Computed values

## M-terbium tantalate, interstitial H
HSE06 results
remark: 4f levels left out
trap level Et − Ev (+/-): 4.13 eV
trap depth Ec − Et (+/-): 1.58 eV